orthorhombic KZnScTe3 [Amm2, No. 38] was studied in r2SCAN, where its net moment equals 0.00 μB per atom.

Within LDA, orthorhombic HfGe3 [Cmcm, No. 63] is found to have a net moment of 0.00 μB per atom.

Within r2SCAN+rVV10, orthorhombic Cs2PdAuI5 [Pmm2, No. 25] is found to have a net moment of 0.00 μB per atom.

orthorhombic KSr3H3I4 [Pmm2, No. 25] was studied in r2SCAN+rVV10, where its net moment equals 0.00 μB per atom.

Within r2SCAN+D4, Ti2N2IBr [P21/m] is found to have a net moment of 0.00 μB per atom.

tetragonal Tl2CdO2 [I4/mmm, No. 139] was studied in HSE06, where its net moment equals 0.00 μB per atom.

tetragonal Rb2TlBiF6 [I4/m, No. 87] was studied in r2SCAN, where its net moment equals 0.00 μB per atom.

monoclinic Na3TlPt2Se4 [P2_1, No. 4] was studied in r2SCAN, where its net moment equals 0.00 μB per atom.

hexagonal Dy3AgGeS7 [P6_3, No. 173] was studied in r2SCAN (remark: 4f moments left out), where its net moment equals 0.00 μB per atom.

Ge2P2S6 [P21/c] was studied in r2SCAN+D4, where its net moment equals 0.00 μB per atom.

Within r2SCAN, tetragonal Ag3SbPo4 [I-42m, No. 121] is found to have a net moment of 0.00 μB per atom.

tetragonal SrPtGe [I4_1md, No. 109] was studied in r2SCAN, where its net moment equals 0.00 μB per atom.

cubic ordered Na0.25Li0.75TaO3 [Im-3, No. 204] was studied in r2SCAN+rVV10, where its net moment equals 0.00 μB per atom.

Within r2SCAN+rVV10, ThOsBe [I41md] is found to have a net moment of 0.00 μB per atom.

Within PBE, rhombohedral CsSbTe2 [R-3m, No. 166] is found to have a net moment of 0.00 μB per atom.

cubic KPtAs [P2_13, No. 198] was studied in r2SCAN, where its net moment equals 0.00 μB per atom.

rhombohedral Ti4CO2N [R-3m, No. 166] was studied in r2SCAN, where its net moment equals 0.00 μB per atom.

Within r2SCAN, rhombohedral TlY2GaS4 [R-3m, No. 166] is found to have a net moment of 0.00 μB per atom.

Within r2SCAN, hexagonal WMnP2 [P6_3/mmc, No. 194] is found to have a net moment of 0.00 μB per atom.

Within r2SCAN, orthorhombic Na3BO3 (sodium orthoborate) [Cmc2_1, No. 36] is found to have a net moment of 0.00 μB per atom.

Within r2SCAN, cubic FeH (iron monohydride) [F-43m, No. 216] is found to have a net moment of 1.31 μB per atom. Measurements on FeH (ε' (double hcp), P63/mmc) find a saturation moment per atom of 1.1 μB (0 K, approximate, x about 1).

triclinic LiHB2O4 [P1, No. 1] was studied in r2SCAN, where its net moment equals 0.00 μB per atom.

SrSnN2 [R-3m] was studied in r2SCAN, where its net moment equals 0.00 μB per atom.

Within r2SCAN, cubic PaTiTc2 [Fm-3m, No. 225] is found to have a net moment of 0.00 μB per atom.